| Crystal | Symmetry | Case | Theory | Remark | Computed band-gap energy [eV] | measured |
|---|---|---|---|---|---|---|
| RaMnTeO6 | P312 | at 4 GPa | AK13 | - | 2.28 | - |
| orthorhombic-I ZrO2 | Pbca | +1.5% shear strain between [010] and [001] | GW (G0W0@r2SCAN) | - | 5.30 | unstrained ZrO2 (phase not stated): band gap 5.8 eV |
| Ti3Co5 | Cmmm | +1% uniaxial strain along [001] | BEEF-vdW | - | 0.00 | - |
| CaCrF6 | R-3 | - | HSE12s | doubtful: it relaxed to a cell whose proportions differ from the given one's by over 8% | 4.38 | - |
| Ta2IrAl5 | C2/m | +1.2% uniaxial strain along [010] | TASK | - | 0.00 | - |
| ordered ZrIrSi0.75Ge0.25 | Pm | -4.5% uniaxial strain along [100], other dimensions held | HISS | - | 0.00 | - |
| ordered Hg0.2Mg0.8S | I-4 | +4.5% uniaxial strain along [110], other dimensions held | LAK | - | 2.93 | - |
| Fe6InSb | P4/mmm | +3.6% biaxial strain in the (001) plane | PBEsol | - | 0.00 | - |
| ordered Hf1.5Ti0.5CS | P-3m1 | P-3m1 order with 20% unlike pairs | LDA | - | 0.00 | - |
| C4Cl3CoO4Si | R3 | - | HISS | - | 6.05 | - |
| RhCu2Al4 | Cmmm | +2% biaxial strain in the (001) plane, other dimensions held | r2SCAN | - | 0.00 | - |
| Sc6Zn6SnSi2 | C2/m | - | PBEsol | - | 0.00 | - |